| compound | space group | method | volume per atom [Å3/atom] |
|---|---|---|---|
| InGa5N6 | P31m | PET-MAD-S 1.6+D3(BJ) (machine-learned potential) | 11.9 |